Simulation summary

Ba₂(CN₂)F₂ (P-3m1) by HSE06 hybrid DFT -> computed energy band gap 4.7 eV
Sc₂InSe (P4/nmm) by HSE06 hybrid DFT -> computed energy band gap 0.0 eV
spinel zinc thioaluminate by DD-r2SCANH with spin-orbit coupling -> computed energy band gap 3.9 eV [measured: band gap = 3.42 eV (spinel)]
V₆Fe₇ (R-3m) by r2SCAN meta-GGA -> computed energy band gap 0.0 eV